First-principles data

When Pb<sub>2</sub>B<sub>5</sub>O<sub>9</sub>I (Pnn2, #34) is calculated with r2SCAN + SOC, the magnitude of the valence-band spin splitting is 37 meV, the spin-splitting coefficient α<sub>VB</sub> is 0.57 eV Å, the SOC-induced conduction-band spin splitting is 55 meV and the conduction-band spin-splitting coefficient α is 0.69 eV Å.
We ran r2SCAN+U shifted to the HSE06 gap on CdMoO2(PO4) (P21/c) and found that its photon energy at which the direct absorption coefficient reaches 1 μm⁻¹ is 3.35 eV, its calculated absorption onset energy minus bandgap is 0.22 eV, its photon energy at which the direct absorption coefficient reaches 10 μm⁻¹ is 4.66 eV, its α<sub>direct</sub> at λ = 589 nm is 0.00 per μm and its theoretical maximum power conversion efficiency of a 0.5 μm thick solar cell from direct absorption is 1.8 %.
We ran r2SCAN+U on NiRb<sub>3</sub>Cs<sub>3</sub>F<sub>8</sub> (R-3m, #166) and found that its heat of formation is -2.75 eV/atom.
We ran DFT (r2SCAN) on SnGa<sub>2</sub>Sc (P4/mmm, #123) and found that its width of the photon-energy range with hyperbolic dispersion is 0.00 eV and its mean imaginary dielectric constant ε₂ due to interband transitions at wavelengths of 800 to 2500 nm is 43.
When InNi<sub>2</sub>Sm<sub>2</sub> (Cmmm, #65) is calculated with DFT (r2SCAN), the lightness (L*) is 79, the redness (a*) is 1, the b* (CIELAB color) is 3 and the CIELAB chroma C* is 3.
We ran DFT (r2SCAN) on Au<sub>2</sub>MgCa (R-3m, #166) and found that its closest Mg–Au contact distance is 2.77 Å and its closest Ca–Au contact distance is 3.03 Å.
We ran DFT (r2SCAN) on NiFe<sub>3</sub> (Immm, #71) and found that its reflectivity at 450 nm is 51 %, its reflectivity at 550 nm is 53 %, its reflectivity at 633 nm is 58 % and its reflectivity at 650 nm is 60 %.
When Ir-193 Moessbauer spectrometry of IrFeSc (Imma, #74) is calculated with DFT (r2SCAN), the Ir isomer shift δ (vs. Ir metal) is 1.43 mm/s.
When Al<sub>6</sub>AuBa (P4/mmm, #123) is calculated with DFT (r2SCAN), the ε<sub>2</sub> at 0.5 eV excluding the intraband (Drude) term is 43, the ε<sub>2</sub> at 0.75 eV excluding the intraband (Drude) term is 36, the ε<sub>2</sub> at 1 eV excluding the intraband (Drude) term is 32, the ε<sub>2</sub> at 1.25 eV excluding the intraband (Drude) term is 26, the ε<sub>2</sub> at 1.5 eV excluding the intraband (Drude) term is 19 and the ε<sub>2</sub> at 2 eV excluding the intraband (Drude) term is 22.
We ran DFT (r2SCAN) on YbAs (Fm-3m) and found that its lightness (L*) is 60, its redness (a*) is -2, its b* (CIELAB color) is 1 and its CIELAB chroma C* is 3.
When Rb2MgHF3 (Immm) is calculated with r2SCAN + SOC, the magnitude of the valence-band spin splitting is 0.00 meV, the spin-splitting coefficient α<sub>VB</sub> is 0.00 eV Å, the SOC-induced conduction-band spin splitting is 0.00 meV and the conduction-band spin-splitting coefficient α is 0.00 eV Å.
When InAg<sub>2</sub>PtBa<sub>8</sub> (P2/m, #10) is calculated with DFT (r2SCAN), the heat of formation is -0.31 eV/atom.
We ran hybrid DFT (HSE06) on TiSc<sub>2</sub>O<sub>5</sub> (Cmcm, #63) and found that its calculated electronic band gap is 4.92 eV.
We ran DFT (r2SCAN) on Bi2InO5 (Pnma) and found that its ħω_p is 2.03 eV, its r.m.s. Fermi speed is 3.51 ×10⁵ m/s, its ρλ is 48.7 ×10⁻¹⁶ Ω m², its smallest intraband plasma frequency is 0.16 eV, its maximum plasma energy ħω_p is 2.92 eV and its resistivity × MFP along the best axis is 24.6 ×10⁻¹⁶ Ω m².
We ran DFT (r2SCAN) on Ga<sub>4</sub>InZn<sub>3</sub>La<sub>2</sub> (P-4m2, #115) and found that its ε<sub>2</sub> at 3 eV excluding the intraband (Drude) term is 19 and its ε<sub>2</sub> at 5 eV excluding the intraband (Drude) term is 7.9.
When CaMg3Pd4 (P4/mmm) is calculated with DFT (r2SCAN), the volume is 17.1 Å^3/atom.
We ran r2SCAN+rVV10 on C<sub>8</sub>H<sub>12</sub>CdN<sub>10</sub>O<sub>2</sub> (Cc, #9) and found that its calculated E<sub>g</sub>^dir is 4.75 eV.
When Zn<sub>3</sub>CuPd<sub>2</sub>Hf<sub>3</sub> (P-62m, #189) is calculated with DFT (r2SCAN), the principal EFG component V<sub>zz</sub> at the Hf site is 11.6 ×10²¹ V/m², the (V<sub>xx</sub> − V<sub>yy</sub>)/V<sub>zz</sub> at the Hf site is 0.14, the magnitude of the Hf quadrupole coupling constant is 944 MHz, the highest ν<sub>NQR</sub>(Hf) is 202 MHz, the principal EFG component V<sub>zz</sub> at the Pd site is 13.4 ×10²¹ V/m² and the (V<sub>xx</sub> − V<sub>yy</sub>)/V<sub>zz</sub> at the Pd site is 0.00.
We ran DFT (r2SCAN) on MgY<sub>2</sub>La<sub>8</sub> (C2/m, #12) and found that its width of the photon-energy range with hyperbolic dispersion is 0.00 eV and its mean imaginary dielectric constant ε₂ due to interband transitions at wavelengths of 800 to 2500 nm is 53.
We ran DFT (r2SCAN) on Sn<sub>6</sub>Ir<sub>4</sub>Ba (I-42m, #121) and found that its volume-normalized absorption cross section of a small nanosphere in water (400–700 nm) is 8.2 μm²/μm³ and its volume-normalized absorption cross section of a small nanosphere in water (700–1350 nm) is 3.4 μm²/μm³.
When KBe2B3O7 (C2/c) is calculated with DFT (r2SCAN), the electronic band gap at the r2SCAN level without SOC is 6.17 eV.
When NaTlSr2Cl6 (R3) is calculated with r2SCAN+rVV10, the electron DOS effective mass is 1.1 m₀, the effective density of states in the conduction band at room temperature is 2.8e+19 per cm³, the gap to the next-higher conduction band is 1.15 eV, the hole mass is 5.5 m₀, the m<sub>dh</sub>* is 6.4 m₀ and the effective valence band density of states (300 K) is 4e+20 per cm³.
We ran DFT (r2SCAN) on Al<sub>8</sub>Sc<sub>3</sub>Y (R3m, #160) and found that its shear modulus G is 75.0 GPa, its Young's modulus (Y) is 177 GPa, its transverse contraction ratio is 0.18, its volumetric mass density is 3.28 g/cm³, its B is 92.1 GPa and its elastic anisotropy index Aᵁ is 0.03.
We ran DFT (r2SCAN) on Cs2AmNb2O7 (Cmcm) and found that its calculated electronic band gap is 0.00 eV.